Computed values

Pd2Rh4Gd2Tm3 (space group No. 55)
functional: PBE+U
lattice constant a: 7.371 Å
lattice constant b: 16.89 Å
lattice constant c: 3.587 Å

Ni3CoSi4 (space group No. 6), at p = 4 GPa
functional: SevenNet-l3i5 (machine-learned potential)
volume: 11.8 Å³/atom

hexagonal ZnTe (space group No. 186)
functional: GGA-PBEsol
lowest optical phonon at the zone centre (negative if imaginary): 44.34 cm⁻¹

AlB3P4 (space group No. 215)
functional: GGA-PBE
bulk modulus: 130 GPa

ordered K2Te0.75Se0.25 (space group No. 221)
functional: PBE+D3(BJ)
calculated band gap: 2.14 eV

SiGeO2S2 (space group Cmmm)
functional: MACE-MPA-0 (machine-learned potential)
lowest optical phonon at the zone centre (negative if imaginary): -82.17 cm⁻¹

Cu3Pt (space group No. 221)
functional: GGA-PBE
bulk modulus: 168 GPa

Nb2TaN3 (space group No. 187), +1.5% (0001) biaxial strain
functional: GGA-PBEsol
volume: 10.9 Å³/atom

NiPt (space group R-3m)
functional: GGA-PBEsol
lattice constant a: 2.677 Å
lattice constant c: 12.56 Å
density: 16.21 g/cm³
mean distance to the nearest neighbour: 2.603 Å

ordered CdSe0.5Te0.5 (space group No. 156)
functional: GGA-PBE
remark: without LO-TO splitting
highest zone-center phonon: 164 cm-1

alpha-InCuSe2, -0.5% (110) biaxial strain
functional: PET-OMAD-S (machine-learned potential)
energy relative to the unstrained cell: 0.353 meV/atom
mean in-plane stress, positive in tension: -0.472 GPa

GaBNP (space group Pmn21)
functional: MS2
volume: 11.6 Å³/atom